Computed values

Calculations on Be3CrMo2N6 in Cm with DFT (r2SCAN) yield a shear modulus of 186 GPa and a Young's modulus of 460 GPa.
With r2SCAN+U, we obtain for LiFe₄GaO₈ in #216 a bulk modulus of 161 GPa.
With DFT (r2SCAN), we obtain for Ba₂Ag₄O₃ in #194 a volume of 19.6 Å³/atom.
With DFT (r2SCAN), we obtain for SrSn4 in R-3m a bulk modulus of 40 GPa.
With r2SCAN+U, we obtain for MnPd2F6 in P42/mnm a largest atomic moment of 4.19 μB, a magnetisation of 0.00 T and a lead of parallel spins over the best other order of -93 meV per magnetic atom.
With hybrid DFT (HSE06), we obtain for MgCd₂TeSe₂ in #119 a computed band gap of 1.84 eV.
With DFT (r2SCAN), we obtain for Sc₄Ni₂In₃Si in #51 a density of 5.75 g/cm³, an energy above competing phases of 94 meV/atom, a cohesive energy of 4.30 eV/atom and a states at Fermi level of 0.49 per eV per atom.
Calculations on Ba₂Sr₂BiSbTe in #19 with r2SCAN+rVV10 yield a bulk modulus of 31 GPa.
Calculations on Ba₃LaCuAs₄ in #6 with DFT (r2SCAN) yield a density of 5.35 g/cm³, an energy above competing phases of 49 meV/atom, a cohesive energy of 4.06 eV/atom and a states at Fermi level of 0.02 per eV per atom.
Calculations on Mo₅Si₂ in #139 with DFT (r2SCAN) yield a magnetic moment of 0.00 μB/atom.
Calculations on Cu₃VO₃ in #4 with r2SCAN+U yield a magnetic moment of 0.02 μB/atom.
Calculations on LaFe₄Al₈ in #1 with DFT (r2SCAN) yield a density of 4.78 g/cm³, an energy above competing phases of 53 meV/atom, a cohesive energy of 4.23 eV/atom and a states at Fermi level of 0.43 per eV per atom.